Within HSE06 at r²SCAN's lattice, the Zn–H complex (Zn_{Ga}–H_{i}) in zinc-blende GaSb (defect charge 0, point group C3v) is found to have a d(H–Sb) at the defect (64-atom host supercell, 1 k-point) of 1.725 angstrom.